crystal  case  method  remark  lower limit of log10 of the uptake rate on Cu(111) over that on SiOCH (150 °C)  lower limit of log10 of the uptake rate on Cu(111) over that on SiOCH (250 °C)  lower limit of log10 of the uptake rate on Cu(111) over that on SiOCH (350 °C)  upper limit of log10 of the uptake rate on Cu(111) over that on SiOCH (150 °C)  upper limit of log10 of the uptake rate on Cu(111) over that on SiOCH (250 °C)  upper limit of log10 of the uptake rate on Cu(111) over that on SiOCH (350 °C)
adsorbate-free Cu(111) against model SiOCH (methylated a-SiO₂, 2.8 Si-bound CH₃ and 1.4 OH per square nanometre)  initial uptake of tricarbonyl(2,3-dimethylbutadiene)ruthenium after the inhibitor acetylacetone (enol) (100 Pa; a full layer wherever it stays), precursor at 10 Pa  transition-state theory on r2SCAN+rVV10 (no better than guessing on published processes)  this method missed its lab check on sticking probabilities; first steps on ideal surfaces, not a film's selectivity; one patch of a glass that a learned potential made; the limits are for a further step that takes 1 s or no time; the slab may have a lower form; this approach missed its lab check on selectivity; uptake on Cu(111) may be too high; uptake on SiOCH may be too low  -9.8  -10.6  -9.4  1.6  2.7  3.4